Task: estimate the r2SCAN result for Cr1 Cs4 Te4 [I-42m].
Answer: directional harmonic mean hole mass ⟨1/mh*⟩⁻¹ 2.815 m0 and highest spin moment of any atom 2.710 μB

Task: estimate the HSE06 result for W4NiIr5Co6 [Cmc21] (far pair).
Answer: density of states within about 0.4 eV of the Fermi energy 0.328 states/eV per atom, spin polarisation in the vicinity of the Fermi level 37.13 %, total spin magnetic moment of the cell 18.36 μB and highest spin moment of any atom 1.972 μB

Q: What does r2SCAN give for Cl9 Cs4 In2 Se1 [Cm] (close pair)?
A: The shortest Se–Se distance is 2.409 Å.

Task: estimate the PBEsol result for Pd4 Sr2 Zn5 [Fmmm].
Answer: density of states within about 0.4 eV of the Fermi energy 0.363 states/eV per atom

Q: What does PBEsol give for a neutral Pd-on-Hf antisite (6-fold site) in Hf3Pt2PdZnIn2 [Cm] (27-atom cell) (remark: doubtful: it relaxed to a cell whose proportions differ from the given one's by over 8%)?
A: The density of states within about 0.4 eV of the Fermi energy is 0.499 states/eV per atom.

Q: What does PBEsol give for Li4 O4 Pt1 [I4/m]?
A: The ΔEf is -1.47 eV atom⁻¹.

Task: estimate the HSE06 result for Hg2 Mg1 S1 Se2 [Cmc21].
Answer: computed band gap 1.25 eV

Q: What does HSE06 give for Ba3MoO6 [C2/m]?
A: The computed max. energy gap near EF is 3.312 eV and the computed occupied-unoccupied gap is 3.312 eV.

Q: What does r²SCAN+rVV10 give for a neutral Ni-on-Co antisite in CoPdNi2 [Cm] (36-atom cell, from the pure elements) (remark: doubtful: it includes the strain energy of another functional's geometry)?
A: The defect formation energy is 0.18 eV.

Task: estimate the SCAN+rVV10 result for Be at the Mg position in geikielite (MgTiO3) (1 in 8) (remark: doubtful: it includes the strain energy of another functional's geometry).
Answer: energy of substitution 1.40 eV

Q: What does HSE06 give for the (100) face of Ga1 Hf1 Pd1 Ru1 [I-4m2] (6.3 Å film)?
A: The WF is 4.13 eV.

Q: What does PBEsol give for Ta at the Hf position in Hf2 Sb3 Zr3 [P63/mcm] (1 in 8)?
A: The density of states within about 0.4 eV of the Fermi energy is 0.840 states/eV per atom.